Simulation summary

r²SCAN gives a Zn atom (bonded to 3 O; to 4 O without the defect; 2.92 Å from the defect) at an O vacancy (charge 0; the missing O was bonded to 1 In and 2 Zn; nearest metals In at 1.7 Å, Zn at 1.7 Å, Zn at 2.9 Å, Ga at 3.1 Å and Ga at 3.3 Å) in amorphous InGaZnO4 of low density (5.24 g/cm³) (remark: such values missed their lab check; a learned potential made the glass) a QCC C_Q for Zn-67 of 52.3 MHz and an EFG tensor asymmetry of 0.14.